DFT results

formula, system, theory, mean Al-N bond length [Å], mean Al-C bond length [Å], shortest intermolecular C-H contact [Å], shortest intermolecular H-H contact [Å], shortest intermolecular C-C contact [Å]
solid Al(C13H25N2)(Me)2 (C13H25N2 has SMILES CC(=CC(C)=NC(C)(C)C)[N-]C(C)(C)C), "molecular crystal, space group Fdd2, 2 formula units per primitive cell", rev-vdW-DF2, 1.955, 2.005, 2.76, 2.24, 3.55